Task: estimate the DFT-r2SCAN result for Zn substituting for Hf near the a-HfO₂/a-In₃GaZn₂O₈ interface (8-coordinated site (all O) in amorphous HfO₂, 2.0 Å away from interface 1) (remark: one site in one model; a metastable level in HSE06; involves a charge at which the stack's own anions bond to each other; not converged with the cell's size; the same calculation in HSE06 missed its lab check).
Answer: Fermi level above the amorphous In₃GaZn₂O₈ VBM at which charge states +2 and +1 have equal formation energy 0.63 eV

Q: What does TASK give for extra O atom at an interstitial site near the amorphous Al₂O₃/amorphous In₃GaZn₂O₈ interface (7.3 Å into amorphous In₃GaZn₂O₈ from interface 2, bonded to 1 In + 1 O + 1 Zn at charge +2 and to 2 In + 2 Zn at charge -2) (remark: one site in one model; one charge is only metastable; the glass itself may hold the carrier; not converged with the cell's size; the same calculation in HSE06 missed its lab check)?
A: The Fermi level above the amorphous In₃GaZn₂O₈ VBM at which charge states +2 and +1 have equal formation energy is -0.26 eV and the Fermi level above the amorphous In₃GaZn₂O₈ VBM at which charge states +2 and 0 have equal formation energy is -0.12 eV.